First-principles data

HSE06 predicts that orthorhombic Li4Ti5O12 [No. 74] has a volume of 10 Å³ per atom.

r²SCAN gives RbSc9Zr4O2 [P-6m2] a volume of 22 Å³ per atom.

r²SCAN gives orthorhombic germanium diarsenide (GeAs2) [No. 58] a volume of 21 Å³ per atom.

r²SCAN+rVV10 gives tetragonal Th2In5Te2 [No. 139] a volume of 29 Å³ per atom.

vdW-DF3-opt2 gives tetragonal TaWS [No. 129] a volume of 16 Å³ per atom.

r²SCAN predicts that Zr6SiBr8Cl4 [P-1] has a volume of 27 Å³ per atom.

r²SCAN gives GeNb2Mo2S8 [Cmce] a volume of 19 Å³ per atom.

HSE06+D3 predicts that SrSiAs2 [I-42d] has a volume of 24 Å³ per atom.